Task: estimate the HSE06 result for F_{i}-Nb_{Zr} in monoclinic zirconia (P2_1/c, monoclinic) (charge -2, spin 1, about C1 symmetry, nucleus: Zr with 7 O at 2.03 to 2.30 Å, 3.39 Å from the atom with the most spin).
Answer: local spin population from Voronoi analysis 0.008 electrons, s-projected spin magnetization within the atom's PAW sphere 0.001 electrons and d-orbital spin population in the atom's PAW sphere 0.006 electrons

Task: estimate the HSE06 result for Cr_{Sn} in rutile tin dioxide (P4_2/mnm, tetragonal) (charge -1, spin 3/2, about D2h symmetry, nucleus: Sn with 6 O at 2.04 to 2.09 Å, 3.68 Å from the atom with the most spin, mean of 4 alike).
Answer: local spin population from Voronoi analysis 0.002 electrons, s-projected spin magnetization within the atom's PAW sphere 0.001 electrons and PAW-sphere p spin population of the atom 0.001 electrons